Formula & Case & Method & Remark & Result \\
\hline
cyclo[CH$_{2}$CH$_{2}$CH$_{2}$CHCHCH](ads) on Ti$_{5}$Si$_{3}$(0001), Si/Ti-terminated & - & rev-vdW-DF2 & this method missed its lab check; the program warned about an electronic state & formation energy (against CH4(g) and H2(g)) 3.79 eV \\
cluster of 3 silver atoms on hydroxylated monoclinic HfO$_{2}$($\bar{1}$11) with 2.3 terminal OH per nm² and 2.3 bridging OH per nm² & - & r2SCAN+rVV10 & this method missed its lab check; reactions weren't searched for, so a lower one may exist & energy of a form that breaks surface bonds, relative to the lowest intact form 0.02 eV \\
reactant-side complex (gas-phase insertion, AlH(CH$_{3}$)$_{2}$ + SiHCl → Al(SiH$_{2}$Cl)(CH$_{3}$)$_{2}$) & multiplicity: singlet & ωB97X-D3(BJ) & - & Al-H distance (bond that the reaction breaks) 1.57 Å; Al-H Mayer bond order (bond that the reaction breaks) 0.96; Al-Si distance (bond that the reaction forms) 2.62 Å; Al-Si Mayer bond order (bond that the reaction forms) 0.34; Si-H distance (bond that the reaction forms) 3.59 Å; Si-H Mayer bond order (bond that the reaction forms) 0.00 \\
interstitial C near the interface of Al2O3 on 4H-SiC(0001) & 1.7 Å into the 4H-SiC from interface 2, the C face, (000-1), of 4H-SiC against Al2O3, bonded to 2 C at charge +2, bonded to 2 C + 1 Si at charge -2 & DFT-HSE06 & one site in one model; includes a wider rearrangement of the stack; the defect moves or rebonds away from this site; not converged with the cell's size; this method missed its lab check; includes rebonding & mass-weighted displacement ΔQ between the charge states (+2/0) 22.3 amu^½ Å \\
reaction Ru(PhEt)(chd)* → Ru(PhEt)* + chd* on Ru(10-11) & PhEt: ethylbenzene, chd: 1,3-cyclohexadiene & harmonic transition-state theory on rev-vdW-DF2 & this method missed its lab check on barriers; an adsorbed state has a lower form, perhaps behind a barrier; only an estimate, as no saddle converged & log10 of the forward rate constant in s⁻¹ (200 °C) -11.6; log10 of the forward rate constant in s⁻¹ (300 °C) -7.1; log10 of the forward rate constant in s⁻¹ (400 °C) -3.9 \\
NH$_{3}$* → NH$_{2}$* + H* on Ir(111) already carrying 2.9 × 10¹⁴ CH$_{2}$CHCH$_{2}$/cm² & in-plane cell area 1.03 nm² & optB88-vdW//rev-vdW-DF2 & the same calculation in rev-vdW-DF2 missed its lab check on clean surfaces' barriers & activation barrier from the adsorbed reactant 1.11 eV; reverse activation barrier from the separately adsorbed products 1.10 eV; energy of the transition state relative to the gas-phase reactant 0.41 eV; energy of the transition state less that on the clean surface, both relative to the gas 0.35 eV \\
interstitial H near the interface of Al2O3 on cation-terminated In0.5Ga0.5As(001) & 0.6 Å into the amorphous Al2O3 from interface 1, the upper cation-terminated (001) face of In0.5Ga0.5As against Al2O3, bonded to 1 O at charge +1, bonded to 1 O at charge -1, Fermi level at the VBM of In0.5Ga0.5As, against H2 molecules & DFT-HSE06 & one site in one model; the H stays a proton, with its electrons on the stack's own atoms; not converged with the cell's size; not checked against measurements & formation energy (charge 0) 1.02 eV \\
HfHF* on Hf/N-terminated HfN(100) & - & optB88-vdW//rev-vdW-DF2 & the same calculation in rev-vdW-DF2 missed its lab check & formation energy (against Hf(s) and HF(g)) -2.30 eV \\
CH$_{3}$N(CH$_{3}$)CH$_{2}$C(CH$_{3}$)O* on Al/Ni-terminated NiAl(110) bearing 2.4 pre-adsorbed 1-dimethylamino-2-propoxide (dmap) ligands per nm² & 1.64 nm² cell, dmap: 1-dimethylamino-2-propoxide & optB88-vdW//rev-vdW-DF2 & the same calculation in rev-vdW-DF2 missed its lab check on clean surfaces; the layer has a lower arrangement that the search missed & adsorption energy (negative if bound) -0.72 eV \\
amorphous 1:2:1 indium-gallium-zinc oxide & O atom (bonded to 3 Ga at 1.86 to 1.89 Å), melt-quench model no. 5, without defects & HSE06 on r2SCAN geometries & such values missed their lab check; a learned potential made the glass & quadrupole coupling C_Q of ¹⁷O 5.87 MHz \\
h-boron nitride & defect pair of aluminum on the boron site and beryllium on the boron site, at the measured lattice, charge +1, spin 1, about C1 symmetry, nucleus: N with 2 B at 1.44 to 1.45 Å and 1 Be at 1.58 Å, 2.73 Å from the atom with the most spin & r2SCAN on HSE06 geometries & - & quadrupole coupling eQVzz/h of ¹⁴N 3.03 MHz; net spin on the atom (in its Voronoi cell) 0.312 electrons \\
a-In-Ga-O (cation ratio In:Ga = 1:5) & O atom (bonded to 3 Ga; 2.69 Å from the defect) at an O vacancy holding one H (charge -1; as H on metal; the missing O was bonded to 1 In and 2 Ga; nearest metals Ga at 1.4 Å, Ga at 1.6 Å, In at 2.4 Å, Ga at 2.9 Å and Ga at 3.4 Å) & HSE06 on r2SCAN geometries & such values missed their lab check; a learned potential made the glass; metals trap two of the electrons, and in HSE06 such forms are almost never as stable as charge +1 & quadrupole coupling C_Q of ¹⁷O 5.90 MHz \\